DFT results

A Ga atom (with a share of the trapped electrons; neighbours O at 1.87, 1.90 and 1.93 Å; nearest metal Zn at 2.43 Å; 4.28 Å from the defect) at an O vacancy holding one H (charge -1; as H on metal; the missing O was bonded to 1 Ga and 3 Zn; nearest metals Zn at 1.7 Å, Zn at 1.9 Å, Ga at 2.2 Å, Zn at 2.6 Å and Ga at 3.2 Å) in amorphous Ga-Zn oxide (Ga:Zn = 1:1) was studied in HSE06 on r2SCAN geometries (remark: such values missed their lab check; a learned potential made the glass; metals trap two of the electrons), where its quadrupole coupling C_Q of ⁷¹Ga equals -24.1 MHz and its field-gradient asymmetry η equals 0.49.
A Ga atom (bonded to 4 O at 1.78 to 1.90 Å) in amorphous GaZnO_x (Ga/Zn = 5/1) (defect-free, quenched sample 3) was studied in HSE06 on r2SCAN geometries (remark: such values missed their lab check; a learned potential made the glass), where its quadrupole coupling C_Q of ⁷¹Ga equals -23.4 MHz.
A Ga atom (bonded to 4 O; 3.52 Å from the defect) at an O vacancy (charge 0; the missing O was bonded to 1 In and 2 Ga; nearest metals Ga at 1.2 Å, In at 2.2 Å, Ga at 2.6 Å, Ga at 2.8 Å and Ga at 3.5 Å) in amorphous InGaO_x (In/Ga = 1/2) was studied in LAK on r2SCAN geometries (remark: such values missed their lab check; a learned potential made the glass), where its quadrupole coupling C_Q of ⁷¹Ga equals 27.7 MHz.
A Ga atom (bonded to 4 O at 1.80 to 1.91 Å) (the lower in coupling of 2 such) in a-In–Ga–Zn–O with cation ratio In:Ga:Zn = 2:3:1 (defect-free, quenched sample 4) was studied in r2SCAN meta-GGA (remark: such values missed their lab check; a learned potential made the glass), where its quadrupole coupling C_Q of ⁷¹Ga equals -16.6 MHz and its field-gradient asymmetry η equals 0.81.
Within LAK on r2SCAN geometries, a Ga atom (bonded to 4 O; 3.41 Å from the defect) at interstitial H (charge -1; as H on metal; nearest metals Ga at 1.6 Å, Ga at 1.9 Å, Ga at 2.9 Å, Ga at 3.0 Å and Ga at 3.4 Å) in amorphous Ga$_{2}$O$_{3}$ (a-Ga$_{2}$O$_{3}$) (remark: such values missed their lab check; a learned potential made the glass; usually not the lowest form at this charge; includes a lasting rearrangement of the glass) is found to have a quadrupole coupling C_Q of ⁷¹Ga of -27.7 MHz.
A Ga atom (bonded to 4 O; 3.26 Å from the defect) at an O vacancy holding one H (charge +1; as H on metal; the missing O was bonded to 2 In, 1 Ga and 1 Zn; nearest metals Ga at 1.8 Å, Zn at 2.1 Å, In at 2.2 Å, In at 2.5 Å and In at 3.4 Å) in a-In–Ga–Zn–O with cation ratio In:Ga:Zn = 3:2:1 was studied in r2SCAN meta-GGA (remark: such values missed their lab check; a learned potential made the glass), where its quadrupole coupling C_Q of ⁷¹Ga equals 8.9 MHz and its field-gradient asymmetry η equals 0.49.
Within HSE06 on r2SCAN geometries, a Ga atom (bonded to 4 O; to 5 O without the defect; 3.48 Å from the defect) at an O vacancy holding two H (charge +2; as one H on metal and a hydroxyl; the missing O was bonded to 2 Ga and 2 Zn; nearest metals Ga at 1.7 Å, Ga at 2.3 Å, Zn at 2.4 Å, Zn at 2.5 Å and Ga at 3.5 Å) in amorphous GaZnO_x (Ga/Zn = 2/1) (remark: such values missed their lab check; a learned potential made the glass) is found to have a quadrupole coupling C_Q of ⁷¹Ga of 19.8 MHz.
Within HSE06 on r2SCAN geometries, a Ga atom (bonded to 4 O; 3.38 Å from the defect) at an O vacancy holding two H (charge +2; as one H on metal and a hydroxyl; the missing O was bonded to 1 Ga and 3 Zn; nearest metals Zn at 1.7 Å, Zn at 2.0 Å, Zn at 2.9 Å, Ga at 3.0 Å and Zn at 3.1 Å) in amorphous GaZnO_x (Ga/Zn = 1/2) (remark: such values missed their lab check; a learned potential made the glass; includes a lasting rearrangement of the glass) is found to have a quadrupole coupling C_Q of ⁷¹Ga of 16.7 MHz.
A Ga atom (bonded to 4 O; 3.45 Å from the defect) at an O vacancy holding one H (charge -1; as H on metal; the missing O was bonded to 3 Ga; nearest metals Ga at 1.8 Å, Ga at 1.8 Å, Ga at 2.6 Å, Ga at 3.4 Å and Ga at 3.5 Å) in amorphous In-Ga oxide (In:Ga = 1:5) was studied in LAK on r2SCAN geometries (remark: such values missed their lab check; a learned potential made the glass; metals trap two of the electrons, and in HSE06 such forms are almost never as stable as charge +1; includes a lasting rearrangement of the glass), where its quadrupole coupling C_Q of ⁷¹Ga equals 28.8 MHz.
A Ga atom (bonded to 4 O; 3.12 Å from the defect) at interstitial H (charge -1; as a hydroxyl; nearest metals Ga at 2.6 Å, In at 2.6 Å, In at 2.6 Å, Ga at 3.1 Å and In at 3.2 Å) in amorphous In-Ga oxide (In:Ga = 1:1) was studied in r2SCAN meta-GGA (remark: such values missed their lab check; a learned potential made the glass; it may ionize in a larger cell; metals trap two of the electrons, and in HSE06 such forms are almost never as stable as charge +1; includes a lasting rearrangement of the glass), where its quadrupole coupling C_Q of ⁷¹Ga equals 18.5 MHz and its field-gradient asymmetry η equals 0.86.
A Ga atom (bonded to 4 O at 1.80 to 1.87 Å) (the higher in coupling of 2 such) in amorphous In-Ga-Zn oxide (In:Ga:Zn = 1:4:1) (defect-free, quenched sample 6) was studied in HSE06 on r2SCAN geometries (remark: such values missed their lab check; a learned potential made the glass), where its quadrupole coupling C_Q of ⁷¹Ga equals 18.8 MHz.
A Ga atom (bonded to 4 O; 3.14 Å from the defect) at interstitial H (charge -1; as H on metal; nearest metals Ga at 1.6 Å, Zn at 1.8 Å, In at 2.5 Å, Zn at 2.7 Å and Ga at 3.1 Å) in a-In–Ga–Zn–O with cation ratio In:Ga:Zn = 4:1:1 was studied in r2SCAN meta-GGA (remark: such values missed their lab check; a learned potential made the glass; usually not the lowest form at this charge; includes a lasting rearrangement of the glass; the sign means little, as η is near 1), where its quadrupole coupling C_Q of ⁷¹Ga equals -12.0 MHz and its field-gradient asymmetry η equals 0.98.
Within HSE06 on r2SCAN geometries, a Ga atom (bonded to 5 O; 3.59 Å from the defect) at an O vacancy holding one H (charge -1; as H on metal; the missing O was bonded to 2 In and 1 Zn; nearest metals In at 1.8 Å, In at 1.9 Å, Zn at 2.2 Å, Ga at 2.8 Å and Ga at 3.0 Å) in amorphous InGaZnO$_{4}$ (a-InGaZnO$_{4}$) (remark: such values missed their lab check; a learned potential made the glass; the structure isn't a minimum in HSE06; it may ionize in a larger cell; metals trap two of the electrons, and in HSE06 such forms are almost never as stable as charge +1; the sign means little, as η is near 1) is found to have a quadrupole coupling C_Q of ⁷¹Ga of 18.0 MHz.
Within HSE06 on r2SCAN geometries, a Ga atom (bonded to 5 O; 2.29 Å from the defect) at interstitial H (charge -1; as a hydroxyl; nearest metals Ga at 2.3 Å, Ga at 2.4 Å, In at 2.8 Å, In at 3.0 Å and In at 3.1 Å) in amorphous In-Ga oxide (In:Ga = 3:1) (remark: such values missed their lab check; a learned potential made the glass; it may ionize in a larger cell; metals trap two of the electrons, and in HSE06 such forms are almost never as stable as charge +1) is found to have a quadrupole coupling C_Q of ⁷¹Ga of -15.7 MHz.
A Ga atom (bonded to 6 O; 3.73 Å from the defect) at an O vacancy (charge +2; the missing O was bonded to 4 In; nearest metals In at 2.2 Å, In at 2.4 Å, In at 2.6 Å, In at 2.7 Å and In at 3.5 Å) in amorphous InGaO_x (In/Ga = 2/1) was studied in LAK on r2SCAN geometries (remark: such values missed their lab check; a learned potential made the glass), where its quadrupole coupling C_Q of ⁷¹Ga equals 11.9 MHz.